DFT results

SnPd6Ta (P4/mmm) was studied in HSE06, where its theoretical bandgap equals 0.00 eV.
WOF3 (Cmcm) (under biaxial strain of +2.4% in the (100) plane) was studied in rVV10 (remark: without LO-TO splitting), where its highest-frequency Γ mode without LO–TO splitting equals 733 1/cm.
Within r2SCAN, TaSi (I4_1md) is found to have a lowest zone-center optical phonon frequency (negative if imaginary) of 102.5 1/cm.
NaO3 (P2_1) (at 20 GPa) was studied in HISS (remark: doubtful: the cell's symmetry or starting geometry may have kept it from a lower structure), where its DOS near EF (about ±0.2 eV) equals 0.235 states/eV per atom.
PtGe2 (Fm-3m) (at the lattice parameters of PtSn2) was studied in r2SCAN (remark: without LO-TO splitting), where its highest-frequency Γ mode without LO–TO splitting equals 78 1/cm.
Within HSE06, Mg2Al3InO8 (Cm) (on the lattice of Mg2Al3GaO8) is found to have a theoretical smallest valence-to-conduction band gap at the same k-point of 5.773 eV.
Cu2MgGeTe4 (I-42m) was studied in r2SCAN, where its elastic stiffness coefficient c33 equals 67.41 GPa, its elastic stiffness coefficient c44 equals 29.36 GPa, its ν (Hill average) equals 0.318, its longitudinal sound speed in the polycrystalline material equals 3.900 km s⁻¹, its shear sound speed (polycrystalline) equals 2.015 km s⁻¹ and its elastic Debye temperature θD equals 220.1 K.
Within MS-PBEl, PdS2F (C222_1) is found to have a formation enthalpy of -0.47 eV atom⁻¹.